* ordered Hf0.5Zr0.5C (#166): DFT (r2SCAN) crystal density 9.54 g/cm^3, formation energy with respect to competing phases 2 meV atom⁻¹, E_coh per atom 7.86 eV atom⁻¹, Fermi-level density of states 0.12 per eV per atom
* Ga2Co3Be10Cu5O10 (#156): DFT (r2SCAN) (remark: the magnetic order is undecided) largest local moment 2.03 μB, magnetization 0.24 T, absolute spin polarisation at the Fermi level 60 %, energy of the lowest non-ferromagnetic order relative to the ferromagnetic state 0.0 meV per magnetic atom